AlZn₂CuTe₄ (I4̄2m) / r²SCAN / e-ph coupling parameter for 0.1 doped holes per atom using the r²SCAN functional 0.24 / logarithmic average frequency of the Eliashberg function α²F(ω) from r2SCAN with 0.1 doped holes per atom 9.8 meV / anisotropic T_c at a doping of 0.1 holes per atom (r2SCAN) 0.0 K / superconducting critical temperature T_c at a hole concentration of 0.1 per atom in r2SCAN 0.0 K
In₂Se₂S (I4₁md) / r²SCAN / e-ph coupling parameter for 0.1 doped holes per atom using the r²SCAN functional 0.54 / logarithmic average frequency of the Eliashberg function α²F(ω) from r2SCAN with 0.1 doped holes per atom 3.6 meV / anisotropic T_c at a doping of 0.1 holes per atom (r2SCAN) 0.5 K / superconducting critical temperature T_c at a hole concentration of 0.1 per atom in r2SCAN 0.5 K
half-Heusler SnRhTa / r²SCAN / e-ph coupling parameter for 0.1 doped holes per atom using the r²SCAN functional 0.69 / logarithmic average frequency of the Eliashberg function α²F(ω) from r2SCAN with 0.1 doped holes per atom 14.5 meV / anisotropic T_c at a doping of 0.1 holes per atom (r2SCAN) 5.7 K / superconducting critical temperature T_c at a hole concentration of 0.1 per atom in r2SCAN 5.3 K
AgZn2AlTe4 (I-42m) / r²SCAN / e-ph coupling parameter for 0.1 doped holes per atom using the r²SCAN functional 0.41 / logarithmic average frequency of the Eliashberg function α²F(ω) from r2SCAN with 0.1 doped holes per atom 7.4 meV / anisotropic T_c at a doping of 0.1 holes per atom (r2SCAN) 0.3 K / superconducting critical temperature T_c at a hole concentration of 0.1 per atom in r2SCAN 0.3 K